Computed values

| Crystal | Symmetry | Functional | Largest spin moment on one atom [μB] |
|---|---|---|---|
| CdMnZnS3 | Imm2 | PBE+U | 4.470 |
| RbRe2O6 | #227 | HSE06 | 1.330 |